First-principles data

Calculations on Rh (Fm-3m) (under a constant hydrostatic pressure of 4 GPa, in tension along [111], other stresses relaxed, stress and strain counted from the hydrostatic state) with DFT (r2SCAN) (remark: run without spin, though a magnetic state lies lower at the highest stress; past the first instability in r2SCAN) yield a transverse strain perpendicular to the loading direction and to [1$\bar{1}$0] at 10% tensile strain of -1.7 %, a transverse strain perpendicular to the loading direction and to [1$\bar{1}$0] at 12.5% tensile strain of -2.0 %, a transverse strain perpendicular to the loading direction and to [1$\bar{1}$0] at 15% tensile strain of -2.3 %, a transverse strain perpendicular to the loading direction and to [1$\bar{1}$0] at 17.5% tensile strain of -2.6 %, a transverse strain perpendicular to the loading direction and to [1$\bar{1}$0] at 20% tensile strain of -2.9 % and a transverse strain perpendicular to the loading direction and to [1$\bar{1}$0] at 22.5% tensile strain of -3.1 %.

Calculations on an In atom (in C4H10In; bonded to 2 C, and to 2 O of the surface) of the adsorbed product of the step O-H* + InEt3 → O-InEt2* + C2H6 on hydroxylated wz-ZnO(0001) (5.6 μ-OH nm⁻²) (coverage 0.92 per nm²) with PBEsol ΔSCF on r²SCAN+rVV10 geometries (remark: its lab check passed, but had no case like this; the slab has an unscreened polarization field; the slab's own field lowers the top's lines by roughly 0.2 eV against the substrate's; its calibration, in a metal, may not carry over; the product may have lower forms) yield an In 3d5/2 core-level binding energy (CLBE, from the surface's pre-adsorption vacuum level, aligned to one measured peak) of 447.27 eV.

With PBEsol ΔSCF on r²SCAN+rVV10 geometries, we obtain for a C atom (in C5H5Mg; bonded to H, 2 C and Mg; one of 5 alike) of the adsorbed product of the step O-H* + MgCp2 → O-Mg(C5H5)* + CpH on dimerized Ge(100) (2×1) fully covered by OH/H pairs, one per dimer, with the OH groups in line along one side of the row (coverage 0.78 per nm²) (remark: not checked against measurements; the product may have lower forms) a C 1s XPS chemical shift vs. C bonded to H, 2 C and Mg in gaseous Cp2Mg of -1.38 eV.

With r²SCAN+rVV10, we obtain for Zn-substituted Pbca ZrO$_2$ (antipolar orthorhombic), Zn/(all cations) = 3.12%, compensating O vacancy site fraction = 1.56% (clamped to the polar phase's (111) plane at 0% biaxial strain, in its own lowest orientation, one quasi-random Zr31ZnO63 cell) a cell volume normalised by the number of cation sites of 33.82 Å^3 and a half the trace of the in-plane stress tensor (tensile positive) of 1.7 GPa.

Calculations on the reaction Si2H6* + Br* → SiH3SiH2* + HBr* on Si-terminated Mo3Si(110) precovered with 7.4 Br per nm² (1.35 nm² cell) with harmonic transition-state theory on RPBE//rev-vdW-DF2 (remark: the layer rearranges into a higher form than its reference, and a lower one may exist; the barrier may be too low, as DFT didn't follow the whole path) yield a log10 of the forward rate coefficient in s⁻¹ per surface site at 200 °C, for unit coverages of the reactants of -10.4, a log10 of the forward rate coefficient in s⁻¹ per surface site at 300 °C, for unit coverages of the reactants of -6.6 and a log10 of the forward rate coefficient in s⁻¹ per surface site at 400 °C, for unit coverages of the reactants of -4.0.

With r²SCAN+rVV10 on rev-vdW-DF2 geometries, we obtain for an ordered monolayer of the amine C10H6F17N (R-NH2 → RNH2*, R = 1H,1H,2H,2H-perfluorodecyl) on bare tetragonal SrTiO3(001), TiO2-ended (3.3 molecules per nm², 1 per cell) (remark: not checked against measurements) a reaction energy per molecule relative to the uncoated surface and gas-phase molecules (negative = favorable) of -2.13 eV.

Calculations on a pair made of a Hf dopant on a Si site and a C dopant on a Si site in low quartz (SiO$_2$) (charge +1, spin 1/2, about C1 symmetry, nucleus: O with 2 Si at 1.60 to 1.62 Å, 2.52 Å from the atom with the most spin) with hybrid DFT (HSE06) yield an isotropic hyperfine interaction with the oxygen-17 nucleus of -2.45 MHz, an anisotropic ¹⁷O hyperfine coupling constant b (A∥ = a + 2b) of -11.6 MHz, a ¹⁷O NQCC of -4.93 MHz, an EFG asymmetry (V$_{xx}$ − V$_{yy}$)/V$_{zz}$ of 0.53, an integrated spin magnetization in the atom's Voronoi volume of 0.060 electrons and a net s-electron spin within the atom's projector augmented-wave sphere of 0.001 electrons.

With optB88-vdW//rev-vdW-DF2, we obtain for the reaction RuF5* + H* → RuF4* + HF* on Ru/Si-terminated CsCl-type RuSi(110) precovered with 10.3 H per nm² (0.97 nm² cell) (remark: the same calculation in rev-vdW-DF2 missed its lab check on clean surfaces' barriers; the layer rearranges into a higher form than its reference, and a lower one may exist; it may split as it lands; an adsorbed state may be short-lived; the barrier may be far too high, as the path may not begin at the reactant's lowest pose; the surface itself rearranges; a lower path, on which other bonds change too, may exist) a ΔE‡ from the separately adsorbed reactants of 2.79 eV.

Calculations on an isolated [10$\bar{1}$0] nanowire with a diameter of 0.75 nm, made of Al$_3$Pt$_2$ (#164) (20 atoms per repeat, as Al12Pt8) with DFT (r2SCAN) (remark: partly reconstructed from the ideal cut; a lower structure may have been missed) yield a Fermi-level density of states D(E$_F$) after broadening (E$_F$ lying in the energy gap) of 0.128 states/(eV atom).

Calculations on the gas-phase protolysis Pt(CH3)2(cod) + H2O2 → Pt(CH3)(OOH)(cod) + CH4 (cod: 1,5-cyclooctadiene) with ωB97M-V//ωB97X-D3(BJ) yield a ratio of the Eckart tunneling-corrected to the uncorrected rate constant for the highest TS at 100 °C of 3.6, a ratio of the Eckart tunneling-corrected to the uncorrected rate constant for the highest TS at 200 °C of 2.1, a ratio of the Eckart tunneling-corrected to the uncorrected rate constant for the highest TS at 300 °C of 1.6 and a ratio of the Eckart tunneling-corrected to the uncorrected rate constant for the highest TS at 400 °C of 1.4.

Calculations on Ni in an interstitial position in 3C-SiC (charge +1, 1 unpaired electron, no free-carrier scattering, 1e20 defects/cm³) with PBEsol (partly with r²SCAN force constants) + T-matrix and Boltzmann transport (remark: the same calculation in r2SCAN missed its lab check on dopants that give free carriers; the defect's scattering is probably a little low; leaves out scattering by the defect's spin or reorientation; may not be converged in the phonon mesh; sensitive to a small gap between the defect's levels) yield a lattice thermal conductivity κ$_L$ at room temperature with the defect modeled as a massless force-constant perturbation of 255 W m⁻¹ K⁻¹.

With r²SCAN molecular dynamics, we obtain for one impact of a neutral 50 eV Ar atom on Si(111), with one H on each top Si atom, after 7.8 exchanges per nm² of H for Cl (incident along the normal, on a line that passes 1.72 Å from Cl 2.1 Å above the top and 1.72 Å from Si at the top, slab at 0 K, depths below the host's highest atom, negative above it) (remark: one trajectory, not a mean) a projectile kinetic energy at 27.2 fs of 39.63 eV, a projectile kinetic energy at 31.9 fs of 38.14 eV, a projectile kinetic energy at 61.5 fs of 13.56 eV, a projectile kinetic energy at 161.5 fs of 1.53 eV, a projectile kinetic energy at 368.5 fs of 0.23 eV and a projectile kinetic energy at 614.5 fs of 0.50 eV.

Calculations on a C atom (in C7H14HfN3; bonded to H, 2 C and Hf; one of 5 alike) of the adsorbed product of the step N-Hf(C5H5)(NMe2)2* + N2H4 → N-Hf(C5H5)(NMe2)(NHNH2)* + HNMe2 (earlier: HfCp(NMe2)3 binds at N-H and loses NMe2 as HNMe2) on β-Si$_3$N$_4$ (0001) facet functionalized with NH$_2$ at 6.0/nm² and NH at 6.0/nm² (coverage 0.67 per nm²) with r²SCAN ΔSCF on r²SCAN+rVV10 geometries (remark: not checked against measurements; the product may have lower forms) yield an initial-state part of the C 1s shift (relative to C bonded to H, 2 C and Hf in gaseous HfCp(NMe2)3) of -0.17 eV.

Calculations on gaseous SnMe2(NH2)2 (name: diamidodimethyltin) with G0W0@ωB97X-D3(BJ)//ωB97X-D3(BJ) yield an E$_B$ of occupied level 1 (numbered from the HOMO, degenerate levels grouped) of 9.0 eV.

With harmonic transition-state theory on optB88-vdW//rev-vdW-DF2, we obtain for the reaction SiH2Cl2* → SiH2Cl* + Cl* on Si-terminated NbSi2(10-12) precovered with 7.8 CH3 per nm² (1.53 nm² cell) (remark: the same calculation in rev-vdW-DF2 missed its lab check on clean surfaces' barriers; the surface itself rearranges; it may split as it lands; the layer rearranges into a higher form than its reference, and a lower one may exist; may include a further rebuilding of the surface) a log10 of the forward rate coefficient in s⁻¹ at 200 °C of -1.4, a log10 of the forward rate coefficient in s⁻¹ at 300 °C of 0.7 and a log10 of the forward rate coefficient in s⁻¹ at 400 °C of 2.1.

Calculations on an O vacancy with added H near the interface of monoclinic HfO2(001) on amorphous SiO2 (0.5 Å into the monoclinic HfO2 from interface 2) with HISS (remark: one site in one model; a metastable level in HSE06; the passivant doesn't stay bonded at the defect; includes a wider rearrangement of the stack; its depth differs with its charge; the same calculation in HSE06 missed its lab check) yield a (+3/+2) charge transition level above the VBM of monoclinic HfO$_2$ of 3.73 eV and a (+2/+1) charge transition level above the VBM of monoclinic HfO$_2$ of 2.58 eV.

With r²SCAN on r²SCAN+rVV10 geometries, we obtain for intact adsorbed pyridine on clean Pd(111) surface (coverage 0.95 per nm²) a surface work function in the presence of the adsorbate of 4.46 eV.

With RPBE on rescaled r²SCAN geometries, we obtain for interstitial C in W (Pm-3n) (under 1 bar each of CH4 and H2, if no compound forms) (remark: the same calculation in r2SCAN missed its lab check on heats of solution) a base-10 logarithm of the solid solubility of carbon at 100 °C in atoms per matrix atom of -32.5, a base-10 logarithm of the solid solubility of carbon at 400 °C in atoms per matrix atom of -15.4 and a base-10 logarithm of the solid solubility of carbon at 800 °C in atoms per matrix atom of -7.3.

With r²SCAN molecular dynamics, we obtain for the Ga knock-on in GaSb (#216) (bonded to 4 Sb, 144-atom cell at 0 K, kicked along [-1 -0.72 0.65], 11° from pointing at a bonded neighbour, on a line that passes 0.5 Å from the Sb atom 2.6 Å ahead, one trajectory after a recoil of 15.7 eV) (remark: the pseudopotentials are a few % off in the closest collision) a kinetic energy of the primary knock-on atom at 651.74 fs of 0.19 eV.

With r²SCAN+rVV10//rev-vdW-DF2, we obtain for the reaction H2* → 2 H* on Al/Cu-terminated θ-CuAl2(101) (remark: the same calculation in rev-vdW-DF2 missed its lab check; only an estimate, as no saddle converged) an activation energy from the adsorbed reactant of 0.42 eV and an apparent activation barrier, referenced to the gas-phase reactant of 0.39 eV.

With DFT (r2SCAN), we obtain for polar orthorhombic Hf$_{0.5}$Zr$_{0.5}$O$_2$ (space group 29) with cation-site Sr at 6.25% and compensating O vacancies on 3.12% of the O sublattice ((111) film at +2% biaxial strain, one quasi-random Hf15Zr15Sr2O62 cell, lowest unconstrained path found for polarization reversal in 32 formula units) (remark: not checked against measurements) a polarization switching barrier of 32.9 meV per formula unit.

Calculations on an O atom (bonded to 2 Ga and 1 Zn; 2.51 Å from the defect) at interstitial H (charge -1; as a hydroxyl; nearest metals Ga at 2.5 Å, Zn at 2.6 Å, Zn at 2.7 Å, Ga at 2.7 Å and Ga at 3.6 Å) in non-crystalline Ga-Zn oxide of metal composition Ga:Zn = 1:1 with DFT (r2SCAN) (remark: such values missed their lab check; a learned potential made the glass; metals trap two of the electrons; includes a lasting rearrangement of the glass) yield a ¹⁷O NMR quadrupolar coupling parameter C_Q of 4.96 MHz and an electric-field-gradient (EFG) asymmetry η of 0.29.

Calculations on a pair made of an In vacancy and a N dopant on a P site in InP (charge -3, atom: N with 3 In at 2.12 Å, part of the defect) with r²SCAN ΔSCF (remark: such values missed their lab check; one k-point can split like atoms by about 0.3 eV) yield a N 1s binding energy minus that of nitrogen substituting for phosphorus in charge state 0 of -1.79 eV, an initial-state N 1s binding-energy shift with respect to the N_P defect with charge 0 of -1.90 eV and a final-state contribution to the N 1s core-level shift relative to N on the P site in charge state 0 of 0.11 eV.

With r²SCAN+rVV10, we obtain for the band of the antisymmetric deformation of CH3 bonded to N (mixed with the umbrella of CH3 bonded to N; 17 modes per cell) at the reacting site after the step Hf(NMe2)4 → Hf(NMe2)3* + NMe2* on clean AlN(10$\bar{1}$0) slab (0.9 nm² cell) (remark: the product may have lower forms) an intensity-weighted harmonic frequency ΣI_iω_i/ΣI_i of 1476 cm-1 and a harmonic wavenumber with deuterium substituted for hydrogen of 1071 cm-1.